{"compound": "Si(100)-(2×1) surface with every surface dimer terminated by one H per atom", "system": "etch step H(g) → H (on the site's own Si), with the surface's Ge-Si parted (the first reaction of H• near the Si-Ge dimer bond of (*Ge)2(*GeH)SiH; Ge in place of three of the site's Si neighbours), cell area 1.18 nm²", "method": "HSE06-D3(BJ)//r2SCAN+rVV10 with a ωB97M-V cluster correction", "remark": "not checked against measurements", "energy of the product relative to the separated reactants [eV]": -1.17}
{"compound": "O interstitial in amorphous In-Zn-O (In:Zn = 1:3)", "system": "at a site where it rests at charge 0 as a peroxide ion, with O bonded to Zn at 2.08 Å, In at 2.27 Å, and O bonded to Zn at 2.02 Å, Zn at 2.02 Å, Zn at 2.05 Å", "method": "HSE06 (relaxed in HSE06)", "remark": "a learned potential made the glass; not checked against measurements, and a related check on crystals missed; one site in one model; includes a lasting rearrangement of the glass", "correlation energy U including structural relaxation [eV]": -1.05}
{"compound": "Ga on Sn's site in free-standing monolayer 1T-SnSe2", "method": "rev-vdW-DF2", "remark": "a carrier spreads over the cell; a lower bound, as the guest's own compounds aren't counted; not checked against measurements", "Sn-rich formation energy for charge state q = 0, with gallium supplied from solid Ga [eV]": 0.70, "Se-rich formation energy for charge state q = 0, with gallium supplied from solid Ga [eV]": -0.11}
{"compound": "wurtzite AlN with Ca on 8.33% of the cation sites and Si on 8.33% of the cation sites", "system": "(0001) film at -1% biaxial strain, one quasi-random Al40Ca4Si4N48 cell, lowest unconstrained path found for polarization reversal in 48 formula units", "method": "r2SCAN", "remark": "not checked against measurements", "polarization reversal barrier [meV per formula unit]": 80.1}